Simulation summary

GGA-PBE predicts that VNbTa₄C₂N₄ (space group P3m1) has a density of states within about 0.4 eV of the Fermi level of 0.425 states/eV per atom.